First-principles data

According to HSE06 ΔSCF, a Ge atom (bonded to 2 Si at 2.40 Å and 2 Ge at 2.43 to 2.44 Å; 3.9 Å from the defect's centre; 4.9 Å into the Si0.5Ge0.5 from the interface) at a Si vacancy (charge 0; 2.1 Å into the Si0.5Ge0.5 from the interface) in a stack of epi-Si<sub>0.5</sub>Ge<sub>0.5</sub> on (001) Si with no strain relaxation (remark: atoms' shifts narrowly missed their lab check; one small model of the interface) has a ΔE<sub>B</sub>(Ge 2p) relative to the same atom in the defect-free system of -0.10 eV.